DFT results

Crystal, System, Method, Remark, "ΔE_seg for the lowest-energy segregation site, bulk MoSi2 substitutional reference (negative = attractive) [eV]"
Sn substituting for Mo at the (112)[1-10] symmetric tilt grain boundary in C11b MoSi2, one solute atom per 0.82 nm², r²SCAN, not checked against measurements, -2.94
sulfur on Mo sites in the tetragonal MoSi2(110) / Ti-terminated TiN(111) coincidence interface, "one solute atom per 0.71 nm², matched at 4:9 surface cells, rotated by 0.1°, TiN strained by 0.9% and 0.6%", RPBE, "not checked against measurements; an idealized interface, with no sites tried inside the TiN", -3.12